Formula  System  Theory  Remark  Result
Si substituting for C close to the interface between SiO2 and 4H-SiC(11-20)  0.3 Å into the 4H-SiC from interface 2, at a site bonded to 1 O + 3 Si  hybrid DFT (HSE06)  one site in one model  total spin magnetization in charge state +1 1 μB; d_min of the Si atom (bond to O, q = +1) 1.638 Å; IAO partial charge on Si (charge state +1) 0.67 e; largest Hirshfeld atomic magnetic moment, on Si, in charge state +1 0.28 μB
oxygen vacancy with incorporated chlorine near the interface between amorphous SiO2 and the amorphous InGaZnO4 beneath it  distance from interface 1 into the amorphous SiO2: 1.6 Å  hybrid DFT (HSE06)  one site in one model  total spin magnetization in charge state +1 0.00 μB; d_min of the Cl atom (bond to Si, q = +1) 2.044 Å; IAO partial charge on Cl (charge state +1) -0.27 e